Simulation summary

Task: estimate the r2SCAN+rVV10 result for InNbS2 (space group P-6m2).
Answer: width of the hyperbolic range of photon energy 0.00 eV, chroma C* 8, lightness L* 72.1, redness a* -2, yellowness b* -8 and least plasma energy over polarisations 2.09 eV

Task: estimate the r²SCAN result for oP10-FeB4.
Answer: width of the hyperbolic range of photon energy 0.00 eV, chroma C* 9, lightness L* 67, redness a* -4, yellowness b* -8 and least plasma energy over polarisations 2.41 eV

Q: What does r²SCAN give for Ba4SnSb (space group I4mm)?
A: The width of the hyperbolic range of photon energy is 0.00 eV, the chroma C* is 5, the lightness L* is 65, the redness a* is 4, the yellowness b* is -3 and the least plasma energy over polarisations is 0.59 eV.

Task: estimate the r²SCAN result for CaMgAl (space group Cmcm).
Answer: width of the hyperbolic range of photon energy 0.00 eV, chroma C* 4, lightness L* 84, redness a* 3, yellowness b* 3 and least plasma energy over polarisations 3.64 eV

Task: estimate the r2SCAN+rVV10 result for KIn2Sb2 (space group P63/mmc).
Answer: width of the hyperbolic range of photon energy 0.36 eV, chroma C* 9, lightness L* 62, redness a* -1, yellowness b* -9 and least plasma energy over polarisations 0.73 eV

Task: estimate the r²SCAN result for W5Ge3 (space group I4/mcm).
Answer: width of the hyperbolic range of photon energy 0.00 eV, chroma C* 3, lightness L* 77.4, redness a* 2, yellowness b* -2 and least plasma energy over polarisations 3.33 eV

Task: estimate the r²SCAN result for Y3IrO (space group Cmcm).
Answer: width of the hyperbolic range of photon energy 0.00 eV, chroma C* 9, lightness L* 72, redness a* -2, yellowness b* 8 and least plasma energy over polarisations 1.42 eV

Task: estimate the r²SCAN result for Ti5CuBi3 (space group P63/mcm).
Answer: width of the hyperbolic range of photon energy 0.00 eV, chroma C* 7, lightness L* 74, redness a* 0.00, yellowness b* 7 and least plasma energy over polarisations 2.12 eV